Calculated properties

Compound  Symmetry  Theory  Second-order elastic constant C46 [GPa]
Pd₁₃Ga₅  #12  r²SCAN  4.4